Q: What does ωB97X-D3(BJ) give for gaseous S3 (name: trisulfur)?
A: The S-S bond length is 1.904 Å and the S-S-S angle is 116 degrees.